With r2SCAN+rVV10, we obtain for Ba2CaAl2P4 [C2/m] a stiffness matrix element C11 of 90.5 GPa, a stiffness matrix element C12 of 24.3 GPa, a stiffness matrix element C13 of 26.6 GPa, a stiffness matrix element C22 of 117 GPa, a stiffness matrix element C23 of 31.4 GPa and a stiffness matrix element C33 of 105 GPa. With r²SCAN, we obtain for Sc2BiS [R3m] a stiffness matrix element C11 of 96.4 GPa, a stiffness matrix element C12 of 56.5 GPa, a stiffness matrix element C13 of 70.6 GPa, a stiffness matrix element C33 of 147 GPa, a stiffness matrix element C44 of 57.7 GPa and a stiffness matrix element C14 of -3.2 GPa. Calculations on La2IrIn [Cmcm] with r²SCAN yield a stiffness matrix element C11 of 86.9 GPa, a stiffness matrix element C12 of 41.2 GPa, a stiffness matrix element C13 of 40.5 GPa, a stiffness matrix element C22 of 82.7 GPa, a stiffness matrix element C23 of 37.7 GPa and a stiffness matrix element C33 of 93.1 GPa. With r²SCAN, we obtain for AgCuO2 [C2/m] a stiffness matrix element C46 of -5.2 GPa.